DFT results

| formula | symmetry | theory | result |
|---|---|---|---|
| rhombohedral ZrTa4C5 | R-3m, rhombohedral | DFT (PBE) | total magnetic moment per atom 0.00 Bohr magnetons per atom |
| rhombohedral Ta2CSe2 | R-3m, rhombohedral | r2SCAN+rVV10 | ΔH_f -0.92 eV/atom |